Simulation summary

CdPbSTe in Pmm2, no. 25 by DFT-HSE06 => volume 30.4 Å³/atom
RuAl₇ in P4/mmm, no. 123 by r²SCAN-L => density of states within about 0.2 eV of the Fermi level 0.403 states/eV per atom
CaIrRhO₆ in P312, no. 149, on the lattice of BaIrRhO6 by PBEsol+SOC (remark: doubtful) => density of states within about 0.2 eV of the Fermi level 0.790 states/eV per atom, largest spin moment on one atom 0.401 μB, largest orbital moment on one atom, in size 0.043 μB
r-boron nitride, +2% uniaxial strain along [11-20], other dimensions held by DFT (LDA) => energy relative to the unstrained cell 9.528 meV/atom, uniaxial stress, positive in tension 17.57 GPa
γ-copper(I) bromide by QSGW => theoretical smallest direct gap 3.339 eV; vs experimental value: band gap 3.08 eV (γ, 0 K, direct)
K₂TlCl₃ in Immm, no. 71 by DFT (LDA) (remark: without LO-TO splitting) => highest zone-center phonon frequency 164 cm-1
PdB in Cmcm, no. 63, on the lattice of NiB by DFT-PBEsol => density of states within about 0.2 eV of the Fermi level 0.215 states/eV per atom, mean Fermi velocity 6.882 10⁵ m/s
TiPSe in Immm, no. 71 by DFT-r2SCAN (remark: without LO-TO splitting) => highest zone-center phonon frequency 372 cm-1
Mo4MgGeC2 in P-6m2 by DFT-PBEsol (remark: without LO-TO splitting) => highest zone-center phonon frequency 613 cm-1
pyrite-type GeN₂ in Pa-3, no. 205, at 15 GPa by DFT-PBEsol => volume 8.1 Å³/atom
KLiO in I4/mmm, no. 139 by DFT-HSE06 => theoretical band gap 2.85 eV
InAl₄P₄Sb in R3m, no. 160 by DFT (LDA) => shear modulus (Hill average) 40.78 GPa, Young's modulus (Hill average) 103.8 GPa, elastic constant C11 138.1 GPa, elastic constant C12 48.24 GPa, elastic constant C13 40.33 GPa
BSi₂Sb in I-42d, no. 122 by DFT-PBEsol => elastic constant C33 149.7 GPa, elastic constant C44 80.51 GPa, Poisson's ratio (Hill average) 0.232, longitudinal speed of sound in a polycrystal 6.503 km/s, transverse speed of sound in a polycrystal 3.842 km/s, elastic Debye temperature 480.9 K
NbRuBi in F-43m, no. 216 by DFT (LDA) => formation energy -0.08 eV/atom
Ca₂Rh₃Pd in R-3m, no. 166 by vdW-DF-cx => density of states within about 0.2 eV of the Fermi level 0.898 states/eV per atom
BaMgCu in P4/nmm by r²SCAN+rVV10+SOC => formation energy 0.01 eV/atom